DFT results

With r2SCAN, we obtain for tetragonal SrHfO3 (I4/mcm) a depth of the self-trapped hole's level of 1.56 eV, a hole self-trapping energy of 0.49 eV and a depth of the level of a hole self-trapped on O of 1.56 eV. Calculations on bismuth metasilicate (Bi2SiO5) (Cmc21) with r2SCAN yield a depth of the self-trapped hole's level of 1.16 eV and a hole self-trapping energy of 0.321 eV. Calculations on Sr3(AsO4)2 (R-3m) with r2SCAN yield a depth of the self-trapped hole's level of 2.97 eV and a hole self-trapping energy of 1.14 eV. Calculations on Sn2Na4Si3O12 (R-3c) with r2SCAN yield a depth of the self-trapped hole's level of 2.01 eV and a hole self-trapping energy of 0.655 eV.